r2SCAN meta-GGA gives tetragonal Y$_2$PdMn$_3$Sn$_4$ (space group P$\bar{4}$m2, No. 115) (at the lattice parameters of Y$_2$PdMn$_3$Ga$_4$) an elastic constant C44 of 24.24 GPa and a largest spin moment on one atom of 3.906 μB.

r2SCAN meta-GGA predicts that Fe2PdPtTe8 (space group C2/m) (remark: doubtful: the run may have ended in a false, metastable or unconverged electronic or spin state) has a volume of 25.1 Å³/atom.

MACE-MPA-0 (machine-learned potential) gives Ti2Ni3Cu3 (space group R32) (remark: without LO-TO splitting) a highest zone-center phonon of 311 cm-1.

r2SCAN+SOC gives triclinic Zr$_8$OsRu (space group P$\bar{1}$, No. 2) (+1.6% axial strain in the [001] direction) a density of states within about 0.2 eV of the Fermi level of 1.083 states/eV per atom.

r2SCAN+rVV10 gives CS2 (space group P-3m1) a density of states within about 0.2 eV of the Fermi level of 0.362 states/eV per atom, a mean Fermi velocity of 7.399 10⁵ m/s and an energy relative to the Cmce structure of 1197 meV/atom.

OFR2 predicts that Ag2CdGeSe2Te2 (space group Fmm2) (remark: doubtful: it includes the strain energy of another functional's geometry) has a formation energy of -0.22 eV/atom.

PET-OMat-S (machine-learned potential) predicts that orthorhombic Ti$_4$CoCu$_3$ (space group Pmm2, No. 25) has a formation energy of -0.16 eV/atom.

rev-vdW-DF2 gives trigonal Zr$_2$SnS$_6$ (space group P$\bar{3}$m1, No. 164) an electron effective mass of 0.53 m_e.

DFT (PBEsol) predicts that orthorhombic ordered ZnGa$_{0.5}$In$_{0.5}$ (space group Pmma, No. 51) has a calculated band gap of 0.00 eV.

HSE06 hybrid DFT predicts that tetragonal SrY$_2$F$_8$ (space group P4/mmm, No. 123) has a calculated band gap of 8.91 eV.

r2SCAN meta-GGA gives tetragonal Pd$_5$ZnBi (space group P4/mmm, No. 123) ((001) in-plane biaxial strain of +2%) a lattice constant a of 4.026 Å, a lattice constant c of 7.475 Å, a density of 11.05 g/cm³, a mean distance to the nearest neighbour of 2.731 Å, a shortest distance from Zn to its first shell of neighbours of 2.725 Å and a longest distance from Zn to its first shell of neighbours of 2.847 Å.

SCAN predicts that orthorhombic Pb$_2$Hg$_2$S$_3$Te (space group Pmmm, No. 47) (remark: doubtful: it includes the strain energy of another functional's geometry) has a formation energy of -0.24 eV/atom.

vdW-DF2 gives MgPd6Al (space group P4/mmm) a formation energy of -0.52 eV/atom.

evGW0@r2SCAN predicts that monoclinic MgZn$_2$Cl$_6$ (space group C2/m, No. 12) has a calculated band gap of 7.37 eV.

rVV10 gives monoclinic HfSnPt$_2$S$_8$ (space group P2/m, No. 10) a formation energy of -0.75 eV/atom.

r2SCAN meta-GGA predicts that rhombohedral Pd$_3$AuSn$_2$Sb$_6$ (space group R$\bar{3}$, No. 148) has a volume of 23.7 Å³/atom.

SevenNet-0 (machine-learned potential) predicts that LiNbO3-type MgTiO3 (space group R3c) has a formation energy of -2.97 eV/atom. Measurements on MgTiO3 (geikielite, R-3) find a formation enthalpy of -1572.6 kJ/mol, or -3.2598 eV/atom (298.15 K).

DFT (PBEsol) predicts that V5Ru3 (space group P4/mmm) has a lowest optical phonon at the zone centre (negative if imaginary) of 86.75 cm⁻¹.

DFT (PBEsol) predicts that Ta2NbSiC4 (space group P3m1) has a density of states within about 0.2 eV of the Fermi level of 0.465 states/eV per atom.

GAM gives orthorhombic PdCoPt$_4$ (space group Pmmm, No. 47) (remark: doubtful) a magnetocrystalline anisotropy (positive for an easy axis) of 0.254 meV/atom, a magnetocrystalline anisotropy per volume (positive for an easy axis) of 2.672 MJ/m³ and an orbital moment of the most magnetic element of 0.068 μB.

r2SCAN meta-GGA predicts that tetragonal Sr$_3$Li$_2$Fe$_2$O$_5$Se$_2$ (space group I4/mmm, No. 139) has a formation energy of -2.16 eV/atom.

DFT (PBEsol) predicts that monoclinic La$_2$Sc$_4$As$_2$S (space group Cm, No. 8) (-2.4% equibiaxial strain in (001), other strain components zero) has a density of states within about 0.2 eV of the Fermi level of 0.896 states/eV per atom, an energy relative to the unstrained cell of 12.62 meV/atom and a mean in-plane stress, positive in tension of -3.879 GPa.

DFT (PBEsol) predicts that tetragonal Fe$_2$CoPt$_2$Ni (space group P4mm, No. 99) has a bulk modulus of 231 GPa.

revTPSS predicts that orthorhombic NbPt$_2$ (space group Immm, No. 71) (remark: doubtful: it includes the strain energy of another functional's geometry) has a formation energy of -0.69 eV/atom.

r2SCAN+D3(BJ) predicts that C24H12Cl4N4O2S8 (space group P-1) has a density of states within about 0.4 eV of the Fermi level of 0.078 states/eV per atom.

r2SCAN+D3(BJ) gives monoclinic CH$_5$NSe$_2$ (space group Pc, No. 7) (at p = 4 GPa) a calculated band gap of 0.81 eV.

rev-vdW-DF2 predicts that rhombohedral Au$_2$RuBr$_6$ (space group R$\bar{3}$, No. 148) has a lowest optical phonon at the zone centre (negative if imaginary) of 24.28 cm⁻¹.

DFT (PBEsol) gives orthorhombic Sc$_4$Sb$_3$Se (space group Cmmm, No. 65) a bulk modulus of 75 GPa.

DFT (PBEsol) predicts that orthorhombic Ba$_3$SnS$_4$ (space group Pmm2, No. 25) (remark: doubtful) has a static dielectric constant of 32.4.

DFT (PBEsol) gives tetragonal Ti$_5$W$_4$Ir (space group P4/mmm, No. 123) (remark: without LO-TO splitting) a highest zone-center phonon of 318 cm-1.

HSEsol predicts that tetragonal HfRh$_4$In$_2$Si (space group P4/mmm, No. 123) ((001) in-plane biaxial strain of +2%) (remark: doubtful) has an energy relative to the unstrained cell of 10.65 meV/atom.

HSE06 hybrid DFT gives RhPtNiGa (space group F-43m) (+2.25% biaxial strain in the (110) plane) a density of states within about 0.2 eV of the Fermi level of 0.330 states/eV per atom, a spin polarisation near the Fermi level of -60.74 % and a largest spin moment on one atom of 0.984 μB.